First-principles data

crystal & system & theory & remark & static permittivity along a & static permittivity along b & static permittivity along c \\
\hline
anatase phase of TiO$_{2}$ & (101)-oriented film under +1% biaxial strain, space group C2/m, axes of the ideal anatase cell, single domain, 0 K, constant strain & r²SCAN+rVV10 with its own Born charges and ε∞ & this method missed its lab check & 51.7 & 67.9 & 27.0 \\
Ruddlesden-Popper phase Sr$_{3}$Zr$_{2}$O$_{7}$ & stress-free, space group Cmc21, the ideal Ruddlesden-Popper cell's axes a ≤ b, single domain at 0 K and fixed strain & r²SCAN+rVV10 with PBEsol's Born charges and ε∞ & not checked against measurements & 31.0 & 31.0 & 18.2 \\
SrO in the rock-salt structure & stress-free, space group Fm-3m, pseudocubic axes a ≤ b ≤ c, single domain at 0 K and fixed strain & PBEsol & this method missed its lab check & 19.7 & 19.7 & 19.7 \\
perovskite CaZrO3 & stress-free, space group Pnma, pseudocubic axes a ≤ b ≤ c, single domain at 0 K and fixed strain & LDA & - & 52.5 & 28.1 & 28.1 \\
CaGeO$_{3}$ perovskite & Pnma (No. 62), zero-stress lattice, pseudocubic setting a ≤ b ≤ c, mechanically clamped single domain at 0 K & r²SCAN+rVV10 with its own Born charges and ε∞ & - & 17.2 & 17.2 & 17.2 \\
Ruddlesden-Popper phase Ba$_{3}$Zr$_{2}$O$_{7}$ & stress-free, space group I4/mmm, the ideal Ruddlesden-Popper cell's axes a ≤ b, single domain at 0 K and fixed strain & r²SCAN+rVV10 with PBEsol's Born charges and ε∞ & functionals give different space groups & 42.2 & 42.2 & 23.8 \\
perovskite BiScO3 & stress-free, space group R3c, pseudocubic axes a ≤ b ≤ c, single domain at 0 K and fixed strain & LDA & not checked against measurements; the cell is polar, so this may be a frozen ferroelectric's response & 40.0 & 40.1 & 40.1 \\
perovskite SrTiO$_{3}$:Ga,F (1 Ga_Ti + 1 F_O per 4 f.u.) & 0 K clamped monodomain response, lowest-energy atomic arrangement found, zero-stress geometry in Pm, axes a$_{pc}$ ≤ b$_{pc}$ ≤ c$_{pc}$ & r²SCAN+rVV10 with its own Born charges and ε∞ & this method missed its lab check; the cell is polar, so this may be a frozen ferroelectric's response; omits the quantum motion that keeps real SrTiO3 non-polar & 77.6 & 68.1 & 71.4 \\
Ruddlesden-Popper phase Ca$_{2}$HfO$_{4}$ & stress-free, space group Pbca, the ideal Ruddlesden-Popper cell's axes a ≤ b, single domain at 0 K and fixed strain & PBEsol & - & 20.9 & 20.9 & 14.5 \\